First-principles data

Q: What does hybrid DFT (HSE06) give for In on Hf's site next to Zr on Hf's site in monoclinic HfO2 [P21/c] (charge 0, spin 1/2, about C1 symmetry, nucleus: Hf with 7 O at 2.07 to 2.18 Å, 2.07 Å from the atom with the most spin) (remark: the isotropic part lacks core polarization)?
A: The ¹⁷⁷Hf isotropic hyperfine parameter a_iso is -22.2 MHz and the dipolar ¹⁷⁷Hf hyperfine coupling constant T (A∥ = a_iso + 2T) is 0.74 MHz.